DFT results

Calculations on dicarbonyl(cyclopentadienyl)(ethyl)ruthenium adsorbed on a full inhibitor layer of acetic acid (bound by AcOH → C2H3O2* + ½ H2; 7.6 per nm²), less one molecule per cell, on Ru (0001), bare (1.57 nm² cell, gas at 10 Pa) with transition-state theory on optB88-vdW//r2SCAN+rVV10 (remark: not checked against measurements; with estimated vibrations) yield a log10(θ) at adsorption-desorption equilibrium for the intact molecule, 250 °C, reactions ignored of -8.7.

Calculations on HfCl4 adsorbed on a full inhibitor layer of acetic acid (bound by AcOH + OH* → C2H3O2* + H2O; 3.4 per nm²), less one molecule per cell, on amorphous SiO2 with 4.1×10¹⁴ OH/cm² (1.45 nm² cell, gas at 10 Pa) with transition-state theory on HSE06-D3(BJ)//r2SCAN+rVV10 (remark: not checked against measurements; one patch of a glass that a learned potential made; the slab has a lower form; with estimated vibrations) yield a log10(θ) at adsorption-desorption equilibrium for the intact molecule, 250 °C, reactions ignored of -1.7.

With transition-state theory on r2SCAN+rVV10, we obtain for HfCl4 adsorbed on a full inhibitor layer of diethyl disulfide (bound by Et2S2 → 2 C2H5S*; 2.7 per nm²), less one molecule per cell, on bare W(110) (1.48 nm² cell, gas at 10 Pa) (remark: not checked against measurements; it binds more strongly between the inhibitors; with estimated vibrations) a log10(θ) at adsorption-desorption equilibrium for the intact molecule, 250 °C, reactions ignored of -7.5.

With transition-state theory on r2SCAN+rVV10, we obtain for tricarbonyl(2,3-dimethylbutadiene)ruthenium adsorbed on a full inhibitor layer of acetic acid (bound by AcOH + NH2* → C2H3O2* + NH3; 4.3 per nm²) on NH2/NH-terminated amorphous Si3N4 (4.3 NH2/nm², 4.3 NH/nm²) (1.16 nm² cell, gas at 10 Pa) (remark: not checked against measurements; one patch of a glass that a learned potential made; the slab has a lower form; with estimated vibrations) a log10(θ) at adsorption-desorption equilibrium for the intact molecule, 250 °C, reactions ignored of -8.3.

With transition-state theory on HSE06-D3(BJ)//r2SCAN+rVV10, we obtain for Mo(CO)6 adsorbed on a full inhibitor layer of acetic acid (bound by AcOH + OH* → C2H3O2* + H2O; 5.4 per nm²) on amorphous Al2O3 with 7.2×10¹⁴ OH/cm² (1.11 nm² cell, gas at 10 Pa) (remark: not checked against measurements; one patch of a glass that a learned potential made; the reference layer relaxed to a lower form; the slab has a lower form; with estimated vibrations) a log10(θ) at adsorption-desorption equilibrium for the intact molecule, 250 °C, reactions ignored of -8.1.

With transition-state theory on r2SCAN+rVV10, we obtain for (2,4-dimethylpentadienyl)(ethylcyclopentadienyl)ruthenium adsorbed on a full inhibitor layer of ethanol (bound by EtOH → C2H5O* + ½ H2; 6.7 per nm²), less one molecule per cell, on bare TiN(100) (1.78 nm² cell, gas at 10 Pa) (remark: not checked against measurements; with estimated vibrations) a log10(θ) at adsorption-desorption equilibrium for the intact molecule, 250 °C, reactions ignored of -9.0.

Calculations on bis(ethylcyclopentadienyl)ruthenium adsorbed on a full inhibitor layer of aniline (bound by aniline → C6H6N* + ½ H2; 2.6 per nm²) on Mo (110), bare (1.54 nm² cell, gas at 10 Pa) with transition-state theory on r2SCAN+rVV10 (remark: not checked against measurements; with estimated vibrations) yield a log10(θ) at adsorption-desorption equilibrium for the intact molecule, 250 °C, reactions ignored of -7.4.

With transition-state theory on r2SCAN+rVV10, we obtain for bis(ethylcyclopentadienyl)ruthenium adsorbed on a full inhibitor layer of butanethiol (bound by BuSH + OH* → C4H9S* + H2O; 3.3 per nm²) on amorphous HfO2 with 6.7 OH per nm² (1.19 nm² cell, gas at 10 Pa) (remark: not checked against measurements; one patch of a glass that a learned potential made; with estimated vibrations) a log10(θ) at adsorption-desorption equilibrium for the intact molecule, 250 °C, reactions ignored of -7.4.